TiLuSc₂O₆ [No. 155] / DFT-PBE / formation enthalpy: -3.13 eV atom⁻¹
Hf3GeO8 [P4/mmm] / MACE-MPA-0 (machine-learned potential) / formation enthalpy: -3.01 eV atom⁻¹
NaIn [No. 227] / DFT-PBEsol / formation enthalpy: -0.16 eV atom⁻¹
Li₆Pb₅Al [No. 156] / DFT-PBE / formation enthalpy: -0.20 eV atom⁻¹